Calculated properties

Crystal	Symmetry	Case	Functional	Result
CsEuS2	P63/mmc	-	r²SCAN+rVV10	Cs-site V_zz -15.9 ×10²¹ V/m²; quadrupole asymmetry parameter for cesium 0.00; magnitude of C_Q(Cs) 1.32 MHz; highest Cs NQR frequency 0.282 MHz; S-site V_zz 1.55 ×10²¹ V/m²; quadrupole asymmetry parameter for sulfur 0.00
Ni₃Ir₂Ga₃	Cmmm, #65	-	DFT (r2SCAN)	plasma energy ħω_p 3.72 eV; root mean square (RMS) electron velocity on the Fermi surface 3.75 ×10⁵ m/s; resistivity–mean free path product (ρλ) 14.6 ×10⁻¹⁶ Ω m²; min. plasma freq. 3.29 eV; maximum plasma frequency 3.94 eV; ρλ product along the best axis 12.4 ×10⁻¹⁶ Ω m²
K₂GeSe₃	C2/m, #12	-	r²SCAN+rVV10	closest Ge–Se contact distance 2.30 Å; closest K–Se contact distance 3.22 Å
Cs₂PtAs	Amm2, #38	-	r²SCAN+rVV10	per-atom electron population of the occupied As(4p) states 4.1; mean energy of the filled arsenic 4p states measured from the Fermi level -2.47 eV
TaWMoCr	F-43m	-	DFT (r2SCAN)	λ at the reflectance dip 540 nm; reflectivity at the dip wavelength 54 %
RuCu₃Zn₄	P4/mmm, #123	-	DFT (r2SCAN)	average volume of ruthenium atoms by Bader partitioning 16.8 Å3; average volume of copper atoms by Bader partitioning 12.5 Å3; average volume of zinc atoms by Bader partitioning 11.8 Å3
Ba₂NpO₄	I4/mmm, #139	-	DFT (r2SCAN)	μ_0M_s 0.26 T
CsAuSnSe₃	C2/m, #12	Mössbauer signal from 119Sn nuclei	r²SCAN+rVV10	isomer shift (IS) at the Sn site relative to CaSnO₃ or SnO₂ 1.64 mm/s; ΔE_Q(Sn) -0.89 mm/s; Sn-site V_zz 9.92 ×10²¹ V/m²; quadrupole asymmetry parameter for tin 0.74
Zr6RhCu5	Cmmm	-	DFT (r2SCAN)	C44 43.8 GPa; C55 45.0 GPa; C66 25.5 GPa
C₁₉H₁₅FO₂	P1̄, #2	-	r²SCAN+rVV10	hole effective mass at 19° from [11̄0] 14 m0; hole effective mass at 7° from [110] 24 m0
PrOs4P12	Im-3	-	DFT (r2SCAN)	L* 71; color coordinate a* 3; CIELAB b* (+ yellow, − blue) 0.00; chroma (C*_ab) 3
KPbCuBr₅	C2/c, #15	-	r²SCAN+U+rVV10	K-site V_zz 1.67 ×10²¹ V/m²; quadrupole asymmetry parameter for potassium 0.71; magnitude of C_Q(K) 2.43 MHz; highest K NQR frequency 1.31 MHz; Pb-site V_zz -13.2 ×10²¹ V/m²; quadrupole asymmetry parameter for lead 0.48